First-principles data

| compound | functional | density of states within about 0.4 eV of the Fermi level [states/eV per atom] |
|---|---|---|
| Cu3Au-type Pt$_3$Zn | PBEsol | 0.803 |